DFT results

compound	space group	theory	formation energy [eV per atom]
K2ZnTe2	Ibam	r²SCAN	-1.05
V3AuN	Pm-3m	r²SCAN	-0.73